At the PBE level, AlSb [F-43m] (+3% biaxial strain in the (111) plane, other dimensions held) (remark: doubtful) shows an effective mass of electrons of 0.05 m0. As measured, unstrained AlSb (zincblende, F-43m) has an electron mass of 0.39 m_e (X minimum). At the PBE level, Sr2HfSnO6 [I4/m] shows an effective mass of electrons of 0.39 m0. At the BLYP level, WO3 [P1] (under biaxial strain of -2.25% in the (001) plane) (remark: doubtful) shows an effective mass of electrons of 2.44 m0. As measured, unstrained WO3 (P21/c) has an electron mass of 0.9 m_e (298 K, approximate value). At the PBEsol level, a 2D form of SnSSe shows an effective mass of electrons of 0.34 m0. According to PBE, HfGeSi2O8 [Pmmm] (+3.6% uniaxial strain along [100], other dimensions held) has an effective mass of electrons of 0.33 m0. According to LDA, MgSn3O4 [P4mm] has an effective mass of electrons of 0.42 m0. At the PBE level, GaYP2 [P3m1] shows an effective mass of electrons of 0.10 m0. According to r2SCAN, YLuAl2O6 [P-3m1] has an effective mass of electrons of 0.40 m0. At the PBEsol level, ScBi2AlO6 [R3] shows an effective mass of electrons of 0.55 m0. At the PBE+D3(BJ) level, WMoS2Se2 [P-6m2] (+1.5% [1-100] uniaxial strain, lateral dimensions fixed) shows an effective mass of electrons of 0.42 m0. According to PBEsol, K2TeI6 [Fm-3m] has an effective mass of electrons of 0.22 m0. At the PBEsol level, Sn2O3 [P21/c] shows an effective mass of electrons of 0.96 m0. At the mBJ level, BaSnF6 [R-3] (under biaxial strain of -0.75% in the (0001) plane) shows an effective mass of electrons of 0.95 m0. At the PBE level, BaPbHf2O6 [P4/mmm] shows an effective mass of electrons of 0.80 m0. According to PBEsol, KAgTa2O6 [R32] (remark: doubtful) has an effective mass of electrons of 0.46 m0. According to LDA, In2AlGaO6 [R3] has an effective mass of electrons of 0.23 m0. According to PBE+D3(BJ), W2Mo2S5Se3 [Pm] (+2.4% [100] uniaxial strain, lateral dimensions fixed) (remark: doubtful) has an effective mass of electrons of 0.65 m0. At the PBE level, InGa2P2As [I-4m2] shows an effective mass of electrons of 0.04 m0. According to BLYP, α-B6O (under uniaxial strain of +1.6% in the [1-100] direction) has an effective mass of electrons of 0.36 m0. According to PBEsol, cristobalite-type BPO4 [I-4] (+0.8% biaxial strain in the (001) plane) has an effective mass of electrons of 0.58 m0. According to SCAN, MgAl2ZrO6 [R32] has an effective mass of electrons of 0.74 m0. According to LDA, BiSeI [Pnma] has an effective mass of electrons of 0.25 m0. According to r2SCAN, Sc2Ti2O7 [C2/m] (+1.5% [100] uniaxial strain, lateral dimensions fixed) has an effective mass of electrons of 3.15 m0. At the vdW-DF-C09 level, MoSeTe [Pm] (under biaxial strain of -0.8% in the (001) plane) (remark: doubtful) shows an effective mass of electrons of 0.55 m0. At the PBEsol level, Sn4TeS3Se4 [P3m1] shows an effective mass of electrons of 0.40 m0. At the PBE+U level, Cu2FeSiTe4 [Fmm2] shows an effective mass of electrons of 0.46 m0. According to PBEsol, Cd3SeTe2 [I-4m2] (-3.6% [100] uniaxial strain, lateral dimensions fixed) has an effective mass of electrons of 0.05 m0. According to PBEsol, a 2D form of Bi2InSbTe6 has an effective mass of electrons of 0.24 m0. According to LDA, Na2TaNbO6 [P4/m] (under biaxial strain of +3% in the (001) plane) has an effective mass of electrons of 0.41 m0. According to r2SCAN, In2GeSiO7 [Cm] ((001) plane strained biaxially by +3%, remaining dimensions unchanged) has an effective mass of electrons of 0.30 m0. At the PBEsol level, KLiTe [P4/nmm] (under biaxial strain of -1.5% in the (001) plane) shows an effective mass of electrons of 0.24 m0. At the PBE level, LuScTa2O8 [P2] (under uniaxial strain of +0.75% in the [001] direction) (remark: doubtful) shows an effective mass of electrons of 2.06 m0.